Formula & Case & Functional & Remark & Result \\
\hline
H/Si(100)-(2×1) at 1 ML coverage (one H on each dimerized Si) & band of the rock of CH3 bonded to Si (the highest in wavenumber of 3 such; 3 modes per cell) at the reacting site after the step Si-H* + SiMe3(NMe2) → Si-SiMe3* + HNMe2, 1.2 nm² supercell & r2SCAN+rVV10 & the product may have lower forms & position of the band's lowest-lying mode in the harmonic approximation 842 cm^-1; position of the band's highest-lying mode in the harmonic approximation 851 cm^-1; ω_harm for an E-field along the surface normal 847 cm^-1; harmonic frequency for in-plane polarization 842 cm^-1 \\
α-cristobalite SiO2(101) slab bearing 4.9 single silanols (≡Si-OH) per square nanometer of surface & band of the Si-O stretch of OH bonded to Si (mixed with the torsion of OH bonded to Si; motion of the slab's own bonds; 2 modes per cell) at the reacting site after the step O-H* + Hf(NEtMe)4 → O-Hf(NEtMe)3* + HNEtMe, 1.6 nm² supercell & r2SCAN+rVV10 & such values missed their lab check in r2SCAN+rVV10; the product may have lower forms & position of the band's lowest-lying mode in the harmonic approximation 975 cm^-1; position of the band's highest-lying mode in the harmonic approximation 980 cm^-1 \\